Calculated properties

compound, symmetry, functional, remark, alloy formation enthalpy from the Cmcm parent compounds SrLa₂O₄ and PbLa₂O₄ [meV/atom]
SrPbLa4O8, Amm2, r2SCAN, doubtful: the cell and its end members may not have kept one structure, 0.165